| compound | case | theory | remark | change in adsorption energy relative to the clean surface (positive = weaker binding) [eV] |
|---|---|---|---|---|
| adsorbed OOH on Ru(0001) with preadsorbed C2H5 at 5.9 per nm² | lateral cell area: 1.02 nm² | r²SCAN+rVV10//rev-vdW-DF2 | the same calculation in rev-vdW-DF2 missed its lab check on clean surfaces; an adsorbed state may be short-lived; a bond is so stretched that an adsorbate may be little more than its pieces; includes a transfer of charge that depends on the cell, and is probably overstated | 0.68 |
| adsorbed AlH3(N(CH3)3) on Mo(110) bearing 5.3 preadsorbed I per nm² | lateral cell area: 1.12 nm² | rev-vdW-DF2 | this method missed its lab check on clean surfaces; it may split as it lands; an adsorbed state may be short-lived | 1.10 |